Computed values

* reaction Si3H8* → SiH3SiH2* + SiH3* on Co/Si-terminated CoSi(100) precovered with 1.9 (EtCp) per nm², cell cross-section 1.56 nm^2: rev-vdW-DF2 (remark: this method missed its lab check on clean surfaces' barriers; the clean surface's cell may differ in width) transition-state energy relative to that on the clean surface, both referenced to the gas phase 0.59 eV